Simulation summary

According to HSE06, KPtRbTe2 [Imm2] (remark: doubtful: it includes the strain energy of another functional's geometry) has an energy of formation of -1.0 eV/atom. According to PBEsol, Ca2Ge3Pd4Sc [P-4m2] has an energy of formation of -0.8 eV/atom. At the r²SCAN level, K3Na3Nb8O35P5 [R32] shows an energy of formation of -2.7 eV/atom. According to PBEsol, Cl6Cr2In [P-31m] has an energy of formation of -1.0 eV/atom. At the LDA level, AgHS [Aem2] (remark: doubtful: it includes the strain energy of another functional's geometry) shows an energy of formation of -0.1 eV/atom. At the SevenNet-0 (machine-learned potential) level, AgZnHgGaS2Se2 [Cm] shows an energy of formation of -0.4 eV/atom. At the HSE06 level, GeMgO6SiZn [Cm] shows an energy of formation of -2.1 eV/atom. At the r2SCAN+D3(BJ)+SOC level, C2HfS2Sc3 [P3m1] (remark: doubtful: it includes the strain energy of another functional's geometry) shows an energy of formation of -1.7 eV/atom. According to r²SCAN, Ag2GeHgSe3Te [Cm] has an energy of formation of -0.2 eV/atom. At the TPSS level, Cs2InCrI6 [Fm-3m] (remark: not the ground state; doubtful: it includes the strain energy of another functional's geometry) shows an energy of formation of -1.0 eV/atom. At the LDA level, barium zincate [P3121] (remark: doubtful: it includes the strain energy of another functional's geometry) shows an energy of formation of -2.3 eV/atom. At the r²SCAN level, NO4Sc6 [C2] shows an energy of formation of -2.7 eV/atom. At the PET-MAD-S 1.6 (machine-learned potential) level, K2S3Se5Sn4 [P1] shows an energy of formation of -0.7 eV/atom. According to MACE-MPA-0 (machine-learned potential), Cs2AgAuBr3Cl3 [Fmm2] has an energy of formation of -1.1 eV/atom. According to HSE06, BCuO2 [I-42d] has an energy of formation of -1.6 eV/atom. At the r2SCAN+rVV10 level, C2GeSnTi4 [P-6m2] shows an energy of formation of -0.9 eV/atom. According to LDA, Zr2NiCu [P21/m] (remark: doubtful: it includes the strain energy of another functional's geometry) has an energy of formation of -0.3 eV/atom. According to LDA, Ga5As3Se3 [Pmm2] (remark: doubtful: it includes the strain energy of another functional's geometry) has an energy of formation of -0.4 eV/atom. According to PBEsol, AgAu2Bi2FrK2 [C2/m] has an energy of formation of -0.3 eV/atom. According to r2SCAN+D3(BJ), Zr6AlAs2 [P-62m] has an energy of formation of -0.9 eV/atom. At the PET-OMat-S (machine-learned potential) level, FeS4V2 [C2/m] shows an energy of formation of -0.8 eV/atom. At the SevenNet-l3i5 (machine-learned potential) level, S5Sc6Se [C2/m] shows an energy of formation of -1.8 eV/atom. At the HSE06 level, ordered Sc0.375Ga0.625N [I-4m2] shows an energy of formation of -1.0 eV/atom. According to MACE-MPA-0 (machine-learned potential), Co2Sn3Y3 [C2/m] has an energy of formation of -0.5 eV/atom. At the LDA level, Cd2Pb4S3Se3 [C2/m] (remark: doubtful: it includes the strain energy of another functional's geometry) shows an energy of formation of -0.5 eV/atom. According to PBEsol, Bi2Ge3O9 [P63/m] has an energy of formation of -1.6 eV/atom. At the PBEsol level, TiRu4Ge3 [Pmmm] shows an energy of formation of -0.5 eV/atom. At the MACE-MPA-0 (machine-learned potential) level, Rb6Li2Ag4Bi3Sb [Cm] (remark: doubtful: it relaxed to a cell whose proportions differ from the given one's by over 8%) shows an energy of formation of -0.3 eV/atom. At the PBEsol level, Al6CuRu3 [Amm2] shows an energy of formation of -0.5 eV/atom. According to PET-MAD-S 1.6 (machine-learned potential), As6CsHg4Mg4Rb [Fmmm] has an energy of formation of -0.5 eV/atom. At the OFR2 level, In3NSb2 [I-4m2] (remark: doubtful: it includes the strain energy of another functional's geometry) shows an energy of formation of 0.1 eV/atom. According to SCAN+rVV10, Pt2Sc3 [P-3m1] (remark: doubtful: it includes the strain energy of another functional's geometry) has an energy of formation of -1.3 eV/atom.